| Crystal | Space group | System | Functional | Remark | Result |
|---|---|---|---|---|---|
| bare Cu(111) | - | ordered monolayer of the thiol C12H10S (R-SH → RS* + ½ H2, R = biphenyl-4-yl), 3.64 molecules per nm², 1 per cell | rev-vdW-DF2 | this kind of calculation missed its lab check; without the metal adatoms that real thiolates bind | adlayer thickness from the outermost atom of the uncoated surface to that of the adsorbates, disregarding hydrogen 8.6 angstrom |
| Sc-doped polar orthorhombic HfO2 (Pca2₁) with Sc on 6.25% of cation sites and charge-compensating vacancies on 1.56% of O sites | - | biaxially strained (-3%) (001) film, single Hf30Sc2O63 SQS, coherent polarization reversal, O-crossing path through Pbcm (cation planes traversed) | r²SCAN+rVV10 | - | volume per cation at the transition state 31.82 Å3; calculated E_g (at the transition state) 3.63 eV |
| interstitial H near the interface of orthorhombic Hf0.5Zr0.5O2(100) on amorphous SiO2 | - | 2.8 Å into the amorphous SiO2 from interface 2, bonded to 1 O at charge +1, bonded to 1 Si + 1 Zr at charge -1 | DFT (r2SCAN) | one site in one model; its depth differs with its charge; the same calculation in HSE06 missed its lab check | thermodynamic transition level (+1/-1) with respect to the valence band maximum of orthorhombic Hf0.5Zr0.5O2 2.89 eV |
| 4H-SiC | P63mc | As on Si's site next to N on C's site, 4H polytype, charge 0, on the Si site with 4 C at 1.88 to 1.89 Å and the C site with 4 Si at 1.88 to 1.90 Å, atom: Si with 1 N at 1.77 Å and 3 C at 1.86 to 1.90 Å, 1.8 Å from the defect | HSE06 ΔSCF on r²SCAN geometries | such values missed their lab check; the frozen core may make Si's shifts 10 to 20% too large | Si 2p binding energy shift with respect to the corresponding site in the pristine bulk 0.31 eV; Si 2p XPS chemical shift vs. the mean of all silicon sites in the defect-free crystal 0.29 eV |
| CH3CH(CH3)NC(CH3)NC(CH3)CH3 adsorbed on the Co/Si-terminated CoSi(100) surface | - | - | rev-vdW-DF2 | - | minimum bond length from adsorbed-species carbon to surface silicon 2.00 angstrom; minimum bond length from adsorbed-species nitrogen to surface cobalt 1.91 angstrom; minimum bond length from adsorbed-species nitrogen to surface silicon 1.86 angstrom; minimum bond length from adsorbed-species hydrogen to surface cobalt 1.76 angstrom; longest C-C bond length in the adsorbate 1.53 angstrom; max. C-N bond length (adsorbate) 1.49 angstrom |
| amorphous InGaZnO4 | - | O atom (bonded to 2 In and 1 Ga; 3.98 Å from the defect) at an O vacancy (charge 0; the missing O was bonded to 1 In, 1 Ga and 2 Zn; nearest metals In at 1.7 Å, Ga at 1.7 Å, Zn at 2.4 Å, Zn at 2.8 Å and In at 3.6 Å) | LAK on r²SCAN geometries | such values missed their lab check; a learned potential made the glass | ¹⁷O quadrupolar coupling constant C_Q 4.31 MHz |
| amorphous In-Ga-Zn oxide (In:Ga:Zn = 1:3:2) | - | O atom (neighbours Zn at 1.90 Å (which has 4 O), Ga at 1.91 Å (4 O), Ga at 1.93 Å (4 O); 1.77 Å from the defect) at an O vacancy (charge +1; the missing O was bonded to 2 Ga and 1 Zn; nearest metals Ga at 1.7 Å, Ga at 1.7 Å, Zn at 2.6 Å, Ga at 3.3 Å and Zn at 3.5 Å) | DFT (r2SCAN) | not checked against measurements; a learned potential made the glass; this form is never the stable one in HSE06 | ¹⁷O isotropic hfcc -88.0 MHz; principal ¹⁷O HFCC (smallest in magnitude) -77.0 MHz; ¹⁷O hyperfine principal value (intermediate in magnitude) -78.0 MHz; ¹⁷O hyperfine coupling A_zz (largest-magnitude principal value) -110 MHz |
| N on O's site in amorphous In-Zn oxide (In:Zn = 1:3) | - | at an O site originally bonded to Zn at 1.95 Å, Zn at 2.00 Å, Zn at 2.03 Å, In at 2.05 Å | DD-PBE0 | a learned potential made the glass; not checked against measurements, and a related check on crystals missed; one site in one model | (-1/+1) level's depth below the conduction band minimum 1.05 eV; (-1/+1) level relative to the valence band maximum 1.63 eV |
| gas-phase dissociation ScCl3(NCMe) → ScCl2(NCMe) + Cl | - | NCMe: acetonitrile | PBE0-D3(BJ)//ωB97X-D3(BJ) | not checked against measurements | bond dissociation energy D_0 4.82 eV |
| reaction Ni(CH2CHCH2)(Cp)* → Ni(CH2CHCH)(Cp)* + H* on Ni(111) | - | - | RPBE//rev-vdW-DF2 | the barrier may be too low, as DFT didn't follow the whole path | transition-state energy referenced to the vapor-phase reactant 0.95 eV |
| surface reaction Ru(CH2CHCHCH2)(CO)2_ads → Ru(CO)2_ads + CH2CHCHCH2_ads over Ru(0001) | - | - | r²SCAN+rVV10//rev-vdW-DF2 | the same calculation in rev-vdW-DF2 missed its lab check; the saddle has no imaginary mode on a rigid slab | reaction barrier measured from the adsorbed reactant 0.24 eV |
| NH2 adsorbed on Ni-terminated δ-Ni2Si(100) (axes b < a < c) | - | - | r²SCAN+rVV10//rev-vdW-DF2 | the same calculation in rev-vdW-DF2 missed its lab check | formation energy (reference species: NH3(g), H2(g)) -0.93 eV |
| RuAl | Pm-3m | compression ∥ [100], all other σ_ij = 0 | DFT (r2SCAN) | - | lowest normal-mode frequency of a small supercell at 14% compression strain (center-of-mass translations omitted, negative for an unstable mode) 2.55 THz; lowest normal-mode frequency of a small supercell at 16% compression strain (center-of-mass translations omitted, negative for an unstable mode) 1.94 THz |
| Si(100)-(2×1) passivated with one Cl per dimer atom (two per dimer) | - | etch step (*Ge)(*Si)(*SiCl)SiCl → the surface without it + SiCl2(g) (SiCl2 leaving, with its neighbour's Cl; Ge in place of one of the site's Si neighbours), simulation cell with a 1.18 nm² cross-section parallel to the surface | HSE06-D3(BJ)//r²SCAN+rVV10 | r2SCAN+rVV10 missed its lab check on desorption; for the first to leave a perfect terrace | energy of reaction with the products at infinite separation 5.62 eV; product desorption energy 0.80 eV |
| amorphous MoO3 with 4.1 OH per nm² (a model of molybdenum's native oxide) | - | reaction O-H* + MoO2Cl2 → O-MoO2Cl* + HCl at a full inhibitor layer of butanethiol (bound by BuSH + OH* → C4H9S* + H2O; 4.1 per nm²), less one molecule per cell,, 1.46 nm² cell, gas at 10 Pa | transition-state theory on optB88-vdW//r²SCAN+rVV10 | not checked against measurements; one patch of a glass that a learned potential made; with estimated vibrations | activation energy for reaction out of the adsorbed state from the Arrhenius equation at 400 °C 0.85 eV; log10 of the rate constant from the adsorbed state in s⁻¹ at 400 °C 6.9; log10 of the reverse rate constant in s⁻¹ at 400 °C 12.8; log10 γ (γ = reaction probability per collision) at 400 °C -2.9 |
| β-Si3N4(0001) substrate with reactive-site densities of 6.0 NH2/nm² and 6.0 NH/nm² | - | reaction N-H* + HfCp(NMe2)3 → N-Hf(C5H5)(NMe2)2* + HNMe2 (first ligand exchange), cell cross-section 1.50 nm² parallel to the surface | transition-state theory on rev-vdW-DF2//r²SCAN+rVV10 | r2SCAN+rVV10 missed its lab check on barriers | log10 of the rate coefficient in s⁻¹ for crossing the barrier out of the adsorbed state at 100 °C -3.1; log10 of the rate coefficient in s⁻¹ for crossing the barrier out of the adsorbed state at 200 °C 0.2; log10 of the rate coefficient in s⁻¹ for crossing the barrier out of the adsorbed state at 300 °C 2.4; log10 of the rate coefficient in s⁻¹ for crossing the barrier out of the adsorbed state at 400 °C 3.9 |
| gaseous [AlMe2(OiPr)]2 | - | name: isopropoxodimethylaluminium dimer | ωB97X-D3(BJ) | - | least positive Hirshfeld partial charge among the aluminum atoms 0.47 e; most positive aluminum Hirshfeld atomic charge 0.48 e; net Hirshfeld charge of each methyl (CH3) ligand -0.22 e; Hirshfeld charge on each isopropoxo ligand -0.03 e |
| trifluoroacetylacetone (enol) adsorbed on α-cristobalite SiO2(101) with 4.9 single silanols per nm² | - | coverage 0.61 per nm², intact | r²SCAN+rVV10 | - | distortion energy of the surface on adsorption 0.17 eV; deformation energy of the adsorbate 0.04 eV; interaction energy of the deformed adsorbate and surface -1.12 eV; dispersion component of the adsorption energy from the nonlocal correlation functional -0.38 eV |
| amorphous ternary oxide containing indium and zinc in a mole ratio of 2 to 1 | - | In atom (bonded to 5 O; 3.27 Å from the defect) at interstitial H (charge +1; as a hydroxyl; nearest metals In at 2.4 Å, In at 2.7 Å, In at 2.8 Å, In at 2.9 Å and In at 3.3 Å) | LAK on r²SCAN geometries | such values missed their lab check, which had only other elements; a learned potential made the glass | C_Q(¹¹⁵In) -95 MHz |
| wurtzite-type Al0.83Sc0.17N with indium substituted on 4.17% of the cation sites | - | fully relaxed, single Al38Sc8In2N48 SQS, single domain | DFT-PBEsol | not checked against measurements | elastic stiffness constant C11 320 GPa; elastic stiffness constant C12 139 GPa; elastic stiffness constant C13 122 GPa; elastic stiffness constant C33 266 GPa; elastic stiffness constant C44 96 GPa |
| Langmuir–Hinshelwood step MoO2Cl2* + BH2* → MoO2Cl* + BH2Cl* on Mo(110) | - | - | optB88-vdW//rev-vdW-DF2 | the same calculation in rev-vdW-DF2 missed its lab check; no saddle was found on the path | proposed-path barrier height with the reactants adsorbed far apart as the zero of energy 1.05 eV |
| a-Al2O3 with a surface OH coverage of 7.2 per nm² | - | reaction [C6H6N]* + WF6 → F* + [C6H6N]WF5 at a full inhibitor layer of aniline (bound by aniline + OH* → C6H6N* + H2O; 4.5 per nm²), less one molecule per cell,, 1.11 nm² slab cell, gas phase at 10 Pa | transition-state theory on optB88-vdW//r²SCAN+rVV10 | not checked against measurements; from a constrained structure, not a true saddle; one patch of a glass that a learned potential made; the slab has a lower form; with estimated vibrations | log10(r_net / s⁻¹) per site at 250 °C, competing reactions neglected -6.9; log10(r_net / s⁻¹) per site at 400 °C, competing reactions neglected -5.5; log10(r_net / s⁻¹) per site at 550 °C, competing reactions neglected -4.6 |
| heavily Sn-doped In2O3 (Ia-3) with 3.12% substitution on the In sublattice (9.5×10²⁰ cm⁻³) | - | neutral dopant in a periodic supercell, site coordinated by 6 O, undoped r2SCAN lattice parameters, site symmetry -3, without SOC | LAK on r²SCAN geometries | not checked against measurements; another form is close in energy, and other methods may prefer it | electron Fermi energy (E_F − E_c) with the donors replaced by host atoms and their electrons compensated by jellium 1.174 eV |
| ε1-Cu3Ge | Pmmn | with the a axis shorter than b | PBEsol + Boltzmann transport | the same calculation in r2SCAN missed its lab check | electron mean free path λ along a at 295 K, from the ρλ product and the phonon-limited resistivity 14.1 nm; electron mean free path in the b direction at 295 K, as the ρλ product over the electron-phonon resistivity 12.4 nm; EMFP at 295 K, ∥ c (ρλ product / phonon-limited resistivity) 12.2 nm; current-weighted electron MFP along a at 295 K 14.6 nm; b-axis electron mean free path at 295 K (current-weighted average) 12.9 nm; c-axis electron mean free path at 295 K (current-weighted average) 12.8 nm |